First-principles data

Sn$_{3}$O$_{4}$ (tritin tetroxide) [P2$_{1}$/c] | DFT-LDA | reciprocal of the direction-averaged inverse hole effective mass 1.251 m_0
GeLi$_{2}$RaSeTe$_{3}$ [Cm] | r2SCAN meta-GGA | reciprocal of the direction-averaged inverse hole effective mass 0.669 m_0 | mixing enthalpy with respect to I-42m Li$_{2}$RaGeSe$_{4}$ and I-42m Li$_{2}$RaGeTe$_{4}$ 10.05 meV/atom
In$_{2}$Se$_{4}$Te$_{4}$Zn$_{5}$ [C2] | DFT (PBEsol) | reciprocal of the direction-averaged inverse hole effective mass 0.359 m_0 | mixing enthalpy with respect to I-4m2 Zn$_{5}$In$_{2}$Se$_{8}$ and I-4m2 Zn$_{5}$In$_{2}$Te$_{8}$ 16.65 meV/atom
BaSbAsO6 [P312] | r2SCAN meta-GGA (remark: doubtful) | reciprocal of the direction-averaged inverse hole effective mass 3.125 m_0
Ba2ThCu2Se5 [C2/m] | r²SCAN+D3(BJ)-ATM | reciprocal of the direction-averaged inverse hole effective mass 0.587 m_0
sodium lithium tantalum sulfide NaLiTa$_{2}$S$_{4}$ [P-3m1] | DFT (PBEsol) | reciprocal of the direction-averaged inverse hole effective mass 0.606 m_0 | modulus of rigidity (Hill average) 59.78 GPa | polycrystalline Young's modulus (Hill) 146.5 GPa | C$_{11}$ 200.2 GPa | C$_{12}$ 52.05 GPa
Li$_{2}$PtO$_{3}$ (lithium platinate) [C2/m] | DFT (PBEsol) (remark: doubtful) | reciprocal of the direction-averaged inverse hole effective mass 2.317 m_0
La$_{2}$MgO$_{6}$Si [I4/m] | DFT (PBEsol) | reciprocal of the direction-averaged inverse hole effective mass 1.440 m_0
Ag$_{3}$AlGa$_{2}$S$_{5}$Se [P1] | DFT (PBEsol) | reciprocal of the direction-averaged inverse hole effective mass 0.414 m_0 | mixing enthalpy with respect to I-4 Ag$_{3}$Ga$_{2}$AlSe$_{6}$ and I-4 Ag$_{3}$Ga$_{2}$AlS$_{6}$ 4.841 meV/atom
aluminum gallium titanium oxide AlGaTiO$_{5}$ [Cmc2$_{1}$] | r2SCAN meta-GGA | reciprocal of the direction-averaged inverse hole effective mass 1.205 m_0 | mixing enthalpy with respect to Cmcm Al$_{2}$TiO$_{5}$ and Cmcm Ga$_{2}$TiO$_{5}$ 4.721 meV/atom
HNSr [I4mm] | rev-vdW-DF2 | reciprocal of the direction-averaged inverse hole effective mass 0.834 m_0
barium indium aluminum telluride BaInAlTe$_{4}$ [P4/nbm] | DFT (PBEsol) | reciprocal of the direction-averaged inverse hole effective mass 0.735 m_0 | modulus of rigidity (Hill average) 12.47 GPa | polycrystalline Young's modulus (Hill) 31.66 GPa | C$_{11}$ 36.74 GPa | C$_{12}$ 14.53 GPa
FeHfLiO$_{6}$Ti [R3] | DFT (PBEsol) (remark: doubtful) | reciprocal of the direction-averaged inverse hole effective mass 3.234 m_0
Ag$_{2}$I$_{4}$Te [I4/m] | SCAN+rVV10 (remark: doubtful) | reciprocal of the direction-averaged inverse hole effective mass 2.753 m_0
H$_{2}$Sr$_{2}$Te [I4/mmm] | PBEsol+D3 | reciprocal of the direction-averaged inverse hole effective mass 0.617 m_0
thallium indium iodide Tl$_{3}$In$_{2}$I$_{5}$ [C2/m] | r2SCAN meta-GGA (remark: doubtful) | reciprocal of the direction-averaged inverse hole effective mass 0.405 m_0
InSbTe$_{3}$ [Pnma] | rVV10 (remark: doubtful: the gap is so narrow that the bands may be inverted) | reciprocal of the direction-averaged inverse hole effective mass 0.327 m_0
PbHf2ZrO7 [P21/m] | DFT (PBEsol) | reciprocal of the direction-averaged inverse hole effective mass 2.157 m_0 | mixing enthalpy with respect to P21/m PbZr$_{3}$O$_{7}$ and P21/m PbHf$_{3}$O$_{7}$ -1.196 meV/atom
La6Mn2InGaS14 [P3] | DFT (PBEsol) (remark: not the ground state; doubtful: the gap is so narrow that the bands may be inverted) | reciprocal of the direction-averaged inverse hole effective mass 2.886 m_0
NiO$_{2}$ (nickel dioxide) [R-3m], 2D form, 4 layers | LAK | reciprocal of the direction-averaged inverse hole effective mass 3.374 m_0
ClSbSe [R-3m], 2D form, 2 layers | DFT-LDA | reciprocal of the direction-averaged inverse hole effective mass 0.959 m_0
KN$_{3}$ (potassium azide) [R-3m] | DFT (PBEsol) | reciprocal of the direction-averaged inverse hole effective mass 2.167 m_0 | modulus of rigidity (Hill average) 4.28 GPa | polycrystalline Young's modulus (Hill) 11.94 GPa | C$_{11}$ 22.55 GPa | C$_{12}$ 10.99 GPa
sodium magnesium tin selenide Na$_{2}$MgSnSe$_{4}$ [I-4] | r2SCAN meta-GGA | reciprocal of the direction-averaged inverse hole effective mass 0.650 m_0 | modulus of rigidity (Hill average) 7.30 GPa | polycrystalline Young's modulus (Hill) 19.85 GPa | C$_{11}$ 50.77 GPa | C$_{12}$ 22.20 GPa
B$_{2}$C$_{2}$Sr [I4/mcm] | r2SCAN meta-GGA | reciprocal of the direction-averaged inverse hole effective mass 0.517 m_0 | modulus of rigidity (Hill average) 98.39 GPa | polycrystalline Young's modulus (Hill) 237.4 GPa | C$_{11}$ 380.6 GPa | C$_{12}$ 192.9 GPa | C$_{13}$ 23.40 GPa